compound	symmetry	theory	average electron effective mass [m₀]
monoclinic ZnN2F2	C2/m	r2SCAN+D3(BJ)	0.78